crystal  space group  case  method  result
GaSF  Pnnm  Sb substituting for S, 1 in 8  HSE06+D3  lattice constant a 5.094 Å; lattice constant b 11.70 Å; lattice constant c 3.741 Å; mean distance from the doped site to its 3 nearest neighbours 2.564 Å; change in volume per atom 3.731 %
Cu7Ni2  P-62m  -  HISS  density of states within about 0.4 eV of the Fermi level 0.275 states/eV per atom
AlPt5  Cmmm  (010) slab, thickness t = 17.5 Å  r²SCAN+SOC  density of states within about 0.2 eV of the Fermi level 0.756 states/eV per atom
Mg2Pd3As2  C2/m  neutral As-on-Mg antisite, 28-atom cell  PBEsol  density of states within about 0.4 eV of the Fermi level 0.389 states/eV per atom
ZrTi2Re8Al  P3m1  -  LAK  density of states within about 0.4 eV of the Fermi level 0.697 states/eV per atom
AuLi7N2  Cmmm  neutral Au vacancy (V_Au), 40-atom host supercell, chemical potentials taken from the elemental phases  r2SCAN  defect formation energy 0.87 eV
Zn2CuRh3  Cmmm  -  PET-OMat-S (machine-learned potential)  lowest optical phonon at the zone centre (negative if imaginary) 19.04 cm⁻¹
Al2In2P3As  Fmm2  Te-on-As substitution (Te_As), 1 out of 4  HSE06  calculated widest gap near the Fermi level 1.791 eV; calculated gap between filled and empty levels 0.000 eV
Zn2Ag10Ba  P-1  neutral H in an interstitial position (H_i), 26 atoms per supercell  rev-vdW-DF2  density of states within about 0.4 eV of the Fermi level 0.308 states/eV per atom
Pd2AuZn3  P4/mmm  -  PBEsol  elastic constant C33 156.9 GPa; elastic constant C44 72.38 GPa; Poisson's ratio (Hill average) 0.402
Hf2TiCr2N5  R-3m  neutral Hf on the Ti site (Hf_Ti), 40 atoms per supercell  r2SCAN  mean outward shift of the defect site's first shell of neighbours 0.029 Å; largest shift of a host atom 0.047 Å
PdScP  P-62m  (10-10) slab, thickness t = 22.6 Å  r2SCAN  density of states within about 0.2 eV of the Fermi level 0.363 states/eV per atom